{"compound": "rhombohedral CuF3", "space_group": "No. 167", "system": "(10-10) biaxial strain, ε = -1.2%", "method": "hybrid DFT (HSE06)", "volume [Å³ per atom]": 12.4}
{"compound": "tetragonal MnAuNi", "space_group": "No. 107", "method": "DFT (PBEsol)", "remark": "not the ground state", "volume [Å³ per atom]": 13.5}
{"compound": "orthorhombic Na2GeClBr3", "space_group": "No. 71", "method": "DFT (r2SCAN)", "volume [Å³ per atom]": 30.4}
{"compound": "orthorhombic Mn2WSi", "space_group": "No. 40", "method": "hybrid DFT (HSE06)", "volume [Å³ per atom]": 12.0}